Crystal  Method  Remark  Result
Rh(111) coating on MgGa₂O₄(001) (spinel type)  r2SCAN+rVV10 with HSE06 band edges  -  n-SBH 1.91 eV
Fd-3m LiGa(111)/P-3m1 Ge₂Sb₂Te₅(0001) contact  r2SCAN+rVV10 with HSE06 band edges  this method failed a lab check: a barrier's change between two metals on one substrate  n-SBH -0.205 eV; p-SBH 0.538 eV
Pm-3m TbHg(100)/I-42d MgGeAs₂(001) contact  r2SCAN+rVV10 with HSE06 band edges  this method failed a lab check: a barrier's change between two metals on one substrate; 4f levels left out  n-SBH 0.642 eV; p-SBH 0.871 eV
R-3m PtTe(0001)/Fd-3m Ge(111) contact, coincidence cell 2  r2SCAN+rVV10 with HSE06 band edges  this method failed a lab check: a barrier's change between two metals on one substrate  n-SBH 0.599 eV; p-SBH 0.0714 eV
Hf₀.₇Si₀.₃O₂/4H-SiC  r2SCAN with hybrid band edges  a learned potential made the glass; this method failed a lab check: barrier for electrons  conduction-edge offset (Hf₀.₇Si₀.₃O₂ minus 4H-SiC) 1.31 eV
P-3m1 Sc2C(0001) on P6322 BaAl2O4(0001)  r2SCAN+rVV10 with HSE06 band edges  this method failed a lab check: a barrier's change between two metals on one substrate  n-SBH 0.705 eV; p-SBH 4.93 eV
Pmmn Ag3Sn(001) on P-3m1 Ge2Sb2Te5(0001)  r2SCAN+rVV10 with HSE06 band edges  this method failed a lab check: a barrier's change between two metals on one substrate  n-SBH -0.0571 eV; p-SBH 0.390 eV
W(110) coating on Sc₂Si₂O₇(110) (thortveitite type)  r2SCAN+rVV10 with HSE06 band edges  -  n-SBH 1.88 eV
P6₃/mmc Ti₂AlC(0001)/Pnnm InS(101) contact  r2SCAN+rVV10 with HSE06 band edges  this method failed a lab check: a barrier's change between two metals on one substrate  n-SBH 0.689 eV; p-SBH 1.20 eV
Au(001) coating on YF₃(001) (β-YF3 type)  r2SCAN+rVV10 with HSE06 band edges  -  n-SBH 5.22 eV
Fm-3m Al(110)/Fm-3m Li₂Se(110) contact, coincidence cell 3  r2SCAN+rVV10 with HSE06 band edges  this method failed a lab check: a barrier's change between two metals on one substrate  n-SBH 1.15 eV; p-SBH 2.52 eV
Fm-3m Ag(110)/Pnma CaSnO₃(001) contact, coincidence cell 2  r2SCAN+rVV10 with HSE06 band edges  this method failed a lab check: a barrier's change between two metals on one substrate  n-SBH 1.17 eV; p-SBH 3.04 eV